compound & space group & system & method & distance from the Sb atom to its nearest neighbour, Cd (charge 0) [Å] & displacement of the Sb atom from the lattice site (charge 0) [Å] \\
\hline
zinc-blende CdS & F$\bar{4}$3m & Sb atom occupying a S lattice site & DD-RSH-CAM & 2.73 & 0.03 \\